Computed values

Compound & Method & Result \\
\hline
monoclinic LuNbO$_{4}$(010) covered by cubic LiCl(100) & r²SCAN+rVV10 with HSE06 band edges & valence band step from LuNbO$_{4}$ to LiCl 0.493 eV; conduction band step from LuNbO$_{4}$ to LiCl 3.18 eV \\
orthorhombic ScAlN$_{2}$(110) [wurtzite (10-10)] covered by cubic Si(110), fit 2 & r²SCAN+rVV10 with HSE06 band edges & valence band step from ScAlN$_{2}$ to Si 1.91 eV; conduction band step from ScAlN$_{2}$ to Si -1.18 eV \\
cubic PbS(100) covered by cubic ZnTe(100) & r²SCAN+rVV10 with HSE06 band edges & valence band step from PbS to ZnTe 0.149 eV; conduction band step from PbS to ZnTe 1.74 eV \\
F-43m InAs(110) on I4/mmm Bi2O2Te(103) & r²SCAN+rVV10 with HSE06 band edges & valence band step from Bi$_{2}$O$_{2}$Te to InAs -0.208 eV; conduction band step from Bi$_{2}$O$_{2}$Te to InAs -0.118 eV \\